Simulation summary

Q: What does mBEEF give for a neutral Ag vacancy in PdAg2F5 (P-1) (32-atom cell, from the pure elements) (remark: doubtful: it includes the strain energy of another functional's geometry)?
A: The defect formation energy is 0.5 eV.

Q: What does r2SCAN+SOC give for neutral Cu$_\text{Zr}$ in tetragonal CaCu$_2$Zr (P4/mmm) (32-atom host supercell, chemical potentials taken from the elemental phases) (remark: doubtful: it includes the strain energy of another functional's geometry)?
A: The defect formation energy is 1.0 eV.

Q: What does DFT-LDA give for neutral V$_\text{K}$ in monoclinic CuH$_2$K (C2/m) (32-atom host supercell, chemical potentials taken from the elemental phases) (remark: doubtful: it includes the strain energy of another functional's geometry)?
A: The defect formation energy is 1.9 eV.

Task: estimate the DFT-LDA result for neutral V$_\text{C}$ (next to 3 Si) in triclinic C$_3$Ge$_3$Si$_4$Sn$_2$ (P1) (24-atom host supercell, chemical potentials taken from the elemental phases) (remark: doubtful: it includes the strain energy of another functional's geometry).
Answer: defect formation energy -1.2 eV

Task: estimate the AM05 result for neutral I$_\text{Hf}$ in tetragonal BrCs$_2$HfI$_5$ (I4mm) (36-atom host supercell, chemical potentials taken from the elemental phases) (remark: doubtful: it includes the strain energy of another functional's geometry).
Answer: defect formation energy 6.3 eV

Q: What does r2SCAN meta-GGA give for neutral V$_\text{Ni}$ in tetragonal NiPd$_2$Sc (P4/mmm) (32-atom host supercell, chemical potentials taken from the elemental phases) (remark: doubtful)?
A: The defect formation energy is 1.1 eV.

Task: estimate the r2SCAN+D4 result for neutral As$_\text{Al}$ in orthorhombic AlAsInSb (Pmn2$_1$) (32-atom host supercell, chemical potentials taken from the elemental phases) (remark: doubtful: it includes the strain energy of another functional's geometry).
Answer: defect formation energy 1.9 eV

Task: estimate the r2SCAN meta-GGA result for neutral Ni$_\text{Pt}$ in orthorhombic CrNiPdPt (F222) (32-atom host supercell, chemical potentials taken from the elemental phases) (remark: doubtful: it includes the strain energy of another functional's geometry).
Answer: defect formation energy 0.7 eV

Task: estimate the DFT (PBEsol) result for neutral V$_\text{C}$ (site 2 of 5) in trigonal C$_5$Mo$_2$Si$_2$Ta (P3m1) (40-atom host supercell, chemical potentials taken from the elemental phases).
Answer: defect formation energy 0.3 eV

Task: estimate the r2SCAN meta-GGA result for neutral V$_\text{Cu}$ (9-fold site) in hexagonal Cu$_4$Ga$_6$La (P-6m2) (33-atom host supercell, chemical potentials taken from the elemental phases).
Answer: defect formation energy 0.4 eV

Q: What does MS1 give for neutral V$_\text{Cr}$ in cubic Cr$_4$MgMnSe$_8$ (F-43m) (28-atom host supercell, chemical potentials taken from the elemental phases) (remark: doubtful: it includes the strain energy of another functional's geometry)?
A: The defect formation energy is 4.1 eV.

Task: estimate the r2SCAN+rVV10 result for a neutral Te-on-Se antisite (site 2 of 3) in Y4Se5Te (C2/m) (30-atom cell, from the pure elements).
Answer: defect formation energy 0.8 eV

Q: What does r2SCAN+rVV10 give for neutral V$_\text{F}$ (site 1 of 6) in triclinic BaF$_{12}$Rh$_2$ (P-1) (30-atom host supercell, chemical potentials taken from the elemental phases) (remark: doubtful: it includes the strain energy of another functional's geometry)?
A: The defect formation energy is 2.5 eV.

Q: What does BEEF-vdW give for neutral In$_\text{i}$ in hexagonal Ca$_2$In$_3$Rh (P6$_3$/mmc) (36-atom host supercell, chemical potentials taken from the elemental phases) (remark: doubtful: it includes the strain energy of another functional's geometry)?
A: The defect formation energy is 2.2 eV.

Task: estimate the DFT (PBEsol) result for neutral Ti$_\text{W}$ in cubic AlNbTiW (F-43m) (32-atom host supercell, chemical potentials taken from the elemental phases).
Answer: defect formation energy 0.4 eV

Task: estimate the DFT-LDA result for neutral V$_\text{Sn}$ in tetragonal Ba$_5$BiSn$_2$ (I4/mcm) (32-atom host supercell, chemical potentials taken from the elemental phases) (remark: doubtful: it includes the strain energy of another functional's geometry).
Answer: defect formation energy 2.9 eV